Simulation summary

Pd3PtCu4 in Im-3m, cubic
functional: PET-OMAD-S (machine-learned potential)
compression modulus: 177 GPa